monoclinic SnNiSbO6 (C2/c, No. 15) | r²SCAN+U | sizes of spin moments (with spin-orbit coupling, Ni) 1.75 μB
orthorhombic Zn2BaF7 (Cmmm, No. 65) | r2SCAN | width of hyperbolic range 0.00 eV | mean interband ε2 from 800 to 2500 nm 3.0
fluorite-type LuH2 (Fm-3m) | r2SCAN | shear modulus 67.4 GPa | Young's modulus 164 GPa | Poisson ratio 0.22 | density 9.45 g/cm³ | hydrostatic bulk modulus 97.4 GPa | universal anisotropy index 0.47; vs expt.: density = 9.22 g/cm³ (fluorite)
hexagonal Ir3Co3Cr2 (P-6m2, No. 187) | r2SCAN | colour CIELAB (L*) 86 | colour CIELAB (a*) -2 | colour CIELAB (b*) 3 | colour CIELAB (C*) 4